| Crystal | System | Theory | Remark | Transition level above valence band of β-Ga2O3 (+3/+1) [eV] |
|---|---|---|---|---|
| H-decorated V_O near the interface between amorphous Al<sub>2</sub>O<sub>3</sub> and the (-201) face of β-Ga<sub>2</sub>O<sub>3</sub> | 6.0 Å into the β-Ga2O3 from interface 1 | HISS | one site in one model; the passivant doesn't stay bonded at the defect; its depth differs with its charge; the same calculation in HSE06 missed its lab check | 3.12 |